1. bare Cu(100), As atom (bonded to 3 H, and to Cu of the surface) of intact adsorbed AsH3, coverage 0.99 per nm²: PBEsol ΔSCF on r²SCAN+rVV10 geometries (remark: not checked against measurements) XPS chemical shift of As 3d5/2 vs. As bonded to 3 H in AsH3(g) (adsorbate-free surface work function added) -1.54 eV
2. oxygen interstitial (O_i) in low-density amorphous InGaZnO4, density 5.53 g/cc, mean over sites, Fermi level at the conduction band minimum, against ½O2: HSE06 (relaxed in HSE06) (remark: a learned potential made the glass; not checked against measurements, and a related check on crystals missed) E_f (q = -1) -0.06 eV, E_f (q = -2) -1.46 eV
3. α-cristobalite SiO2(101) at a surface fluorine coverage of 4.9 nm⁻², surface Si atom (bonded to F and 3 O, and to N of the adsorbate; 1.3 Å below the adsorbate-free surface's top heavy atom) beside intact adsorbed N2H4, coverage 0.61 per nm²: r²SCAN ΔSCF on r²SCAN+rVV10 geometries (remark: its lab check passed, but had no case like this) binding energy Eb of the silicon 2p3/2 level with respect to the vacuum level of the surface without adsorbates (calibrated to one measured line) 109.90 eV, binding energy offset of the silicon 2p3/2 photoemission peak from the substrate's own peak 0.12 eV, initial-state contribution to the substrate-referenced silicon 2p3/2 binding-energy shift 0.16 eV, Si 2p3/2 XPS shift due to final-state effects, measured from the substrate's own peak -0.04 eV
4. SiMe3Cl adsorbed on fluorinated hexagonal La2O3(0001), with 15.0 F per nm², coverage 0.83 per nm², intact: rev-vdW-DF2//r²SCAN+rVV10 (remark: not checked against measurements; one of several forms of this termination; the surface is metastable, as it has a lower form) adsorption energy (negative if bound) -0.58 eV
5. monoclinic HfO2 (space group P21/c), Nb on Hf's site next to interstitial N, charge +1, spin 1/2, about C1 symmetry, nucleus: O with 2 Hf at 2.06 Å and 1 Nb at 2.10 Å, 2.6 Å from the atom with the most spin: DFT-HSE06 (remark: this charge is never the stable one) isotropic part of the ¹⁷O hyperfine tensor -7.66 MHz, electron–nuclear dipolar coupling constant T for ¹⁷O (A∥ = A_iso + 2T) -4.65 MHz, e²qQ/h for ¹⁷O -1.63 MHz, η 0.85, net spin within the atom's Voronoi cell 0.025 electrons, s-orbital spin population in the atom's PAW sphere 0.001 electrons
6. a-In–Ga–Zn–O with cation ratio In:Ga:Zn = 2:1:1, O atom (bonded to 1 In, 1 Ga and 1 Zn; 2.71 Å from the defect) at an O vacancy (charge +2; the missing O was bonded to 2 Ga and 1 Zn; nearest metals Ga at 1.8 Å, Zn at 1.9 Å, Ga at 2.7 Å, Ga at 2.7 Å and Ga at 3.4 Å): DFT-r2SCAN (remark: such values missed their lab check; a learned potential made the glass) ¹⁷O QCC (C_Q) 4.98 MHz, quadrupole asymmetry parameter η 0.14
7. AlN(10-10) with one NH2 on each top Al and one H on each top N, after 1.1 NH2 per nm² are replaced by Br, reaction NH2(surface) + HBr(g) → Br(surface) + NH3(g), 0.93 nm² cell: RPBE//r²SCAN+rVV10 (remark: not checked against measurements) mean energy of reaction for building up this coverage from zero -0.86 eV
8. amorphous Ga2O3, Ga atom (bonded to 5 O; 4.00 Å from the defect) at an O vacancy holding one H (charge -1; as H on metal; the missing O was bonded to 3 Ga; nearest metals Ga at 1.4 Å, Ga at 1.7 Å, Ga at 2.1 Å, Ga at 3.1 Å and Ga at 3.5 Å): HSE06 on r²SCAN geometries (remark: such values missed their lab check; a learned potential made the glass; metals trap two of the electrons) NQCC C_Q for Ga-71 17.1 MHz
9. a-In–Ga–Zn–O with cation ratio In:Ga:Zn = 4:1:1, O atom (neighbours Ga at 1.85 Å (which has 4 O), In at 2.06 Å (5 O), In at 2.14 Å (5 O); 2.33 Å from the defect) at an O vacancy (charge +2; the missing O was bonded to 2 In and 1 Ga; nearest metals In at 2.5 Å, Ga at 2.6 Å, In at 2.6 Å, In at 3.2 Å and In at 3.5 Å): DFT-r2SCAN (remark: not checked against measurements; a learned potential made the glass; without the cell's charged background, about 0.2 eV higher per unit of positive charge; with the core hole its sign may differ) initial-state O 1s binding energy relative to the average for oxygen in the defect-free film 0.60 eV, O 1s binding energy shift in the initial-state approximation, relative to the same atom without the defect 0.69 eV
10. InP (indium phosphide), hydrogen interstitial (H(i)), charge 0, spin 1/2, about C3v symmetry, nucleus: In with 3 P at 2.58 Å, with the most spin: PBEsol on HSE06 geometries (remark: this charge is never the stable one) net spin within the atom's Voronoi cell 0.310 electrons
11. Si on Ga's site with added H near the interface of pseudomorphic Al0.25Ga0.75N on GaN(0001), 4.2 Å into the Al0.25Ga0.75N from interface 1, the Ga face, (0001), of GaN against Al0.25Ga0.75N: DFT-r2SCAN (remark: one site in one model; the passivant doesn't stay bonded at the defect; its depth differs with its charge; not checked against measurements) passivation reaction energy Er (products minus reactants) using H2 molecules as the reference, with the Fermi level halfway between the GaN band edges 1.23 eV
12. a-In–Ga–Zn–O with cation ratio In:Ga:Zn = 1:4:1, Ga atom (bonded to 5 O; 3.42 Å from the defect) at an O vacancy (charge +2; the missing O was bonded to 2 Ga and 1 Zn; nearest metals Ga at 1.9 Å, Zn at 2.1 Å, Ga at 2.6 Å, Ga at 3.4 Å and Ga at 3.4 Å): LAK on r²SCAN geometries (remark: such values missed their lab check; a learned potential made the glass; includes a lasting rearrangement of the glass) NQCC C_Q for Ga-71 -10.7 MHz